DFT results

Task: estimate the HSE06 result for AgMg2AlTe4 (I-4).
Answer: magnetic moment 0.00 μB/atom

Task: estimate the r2SCAN result for SnGe<sub>2</sub>Si (I-42d).
Answer: magnetic moment 0.00 μB/atom

Task: estimate the r2SCAN result for Hf<sub>4</sub>Fe<sub>2</sub>In<sub>5</sub> intermetallic (Pbam).
Answer: magnetic moment 0.00 μB/atom

Q: What does r2SCAN give for Li<sub>3</sub>Pd<sub>2</sub>Ga<sub>3</sub> intermetallic (R3m)?
A: The magnetic moment is 0.00 μB/atom.

Task: estimate the r2SCAN+rVV10 result for C14 Mo<sub>2</sub>Co<sub>3</sub>Si (remark: the magnetic order is undecided).
Answer: magnetic moment 0.09 μB/atom

Task: estimate the HSE06 result for stannite-type Cu<sub>2</sub>HgGeTe<sub>4</sub>.
Answer: magnetic moment 0.00 μB/atom

Task: estimate the r2SCAN result for Ce<sub>2</sub>Tc intermetallic (I4/mmm).
Answer: magnetic moment 0.00 μB/atom

Task: estimate the r2SCAN result for the barium sulfide BaS<sub>3</sub> (P-42<sub>1</sub>m).
Answer: magnetic moment 0.00 μB/atom

Task: estimate the r2SCAN result for CaLaMnNbO<sub>6</sub> (P2<sub>1</sub>).
Answer: magnetic moment 0.00 μB/atom

Q: What does r2SCANh give for Zn2SnS4 (I-4)?
A: The magnetic moment is 0.00 μB/atom.

Task: estimate the r2SCAN result for HgAuSeF (Pmma).
Answer: magnetic moment 0.00 μB/atom

Task: estimate the r2SCAN result for Th<sub>2</sub>Rh<sub>6</sub>Be intermetallic (Fm-3m).
Answer: magnetic moment 0.00 μB/atom

Q: What does r2SCAN give for TmRu intermetallic (Pm-3m) (remark: 4f moments left out)?
A: The magnetic moment is 0.00 μB/atom.

Q: What does r2SCAN+D4 give for BiSb<sub>2</sub>Te<sub>3</sub> (P-3m1)?
A: The magnetic moment is 0.00 μB/atom.

Task: estimate the r2SCAN result for the barium strontium hafnium oxide Ba<sub>4</sub>SrHf<sub>5</sub>O<sub>15</sub> (R-3m).
Answer: magnetic moment 0.00 μB/atom

Q: What does r2SCAN give for the titanium molybdenum silicide Ti<sub>3</sub>Mo<sub>2</sub>Si<sub>3</sub> (Amm2) (remark: the magnetic order is undecided)?
A: The magnetic moment is 0.05 μB/atom.

Task: estimate the OFR2 result for the iron germanide Fe<sub>13</sub>Ge<sub>3</sub> (Pm-3m).
Answer: magnetic moment 1.72 μB/atom

Q: What does r2SCAN+U give for Hg<sub>2</sub>NiTeO<sub>6</sub> (R-3)?
A: The magnetic moment is 0.00 μB/atom.

Q: What does HSE06 give for the silver zirconium fluoride AgZrF<sub>6</sub> (I4/m) (remark: the magnetic order is undecided)?
A: The magnetic moment is 0.00 μB/atom.

Q: What does LDA give for the lithium titanium selenide LiTiSe<sub>2</sub> (P-3m1)?
A: The magnetic moment is 0.00 μB/atom.

Task: estimate the r2SCAN+U result for monoclinic NiWO<sub>4</sub>.
Answer: magnetic moment 0.00 μB/atom

Q: What does r2SCAN+rVV10 give for the lithium magnesium titanium oxide Li<sub>2</sub>MgTiO<sub>4</sub> (I-4m2)?
A: The magnetic moment is 0.00 μB/atom.

Task: estimate the r2SCAN+rVV10 result for Dy<sub>3</sub>BiO<sub>4</sub>Cl<sub>4</sub> (P4mm) (remark: 4f moments left out).
Answer: magnetic moment 0.00 μB/atom

Q: What does r2SCAN+rVV10 give for Cu2CdSnSe2S2 (C2)?
A: The magnetic moment is 0.00 μB/atom.